(001) η-AuSn₄ surface (space group #68), 6.7 Å thick film
functional: DFT-PBE
surface energy: 0.42 J/m²

Mg₆SnAs (space group #38)
functional: TPSS
density of states within about 0.4 eV of the Fermi level: 0.364 states/eV per atom

(010) Na₂CoGaO₄ surface (space group #12), 7.3 Å thick film
functional: hybrid DFT (HSE06)
remark: doubtful: the step to a band edge, which was taken from another method's bands, may not hold here
calculated band gap: 2.60 eV

Ta₂V₃Si (space group #194)
functional: DFT-PBEsol
density of states within about 0.4 eV of the Fermi level: 0.967 states/eV per atom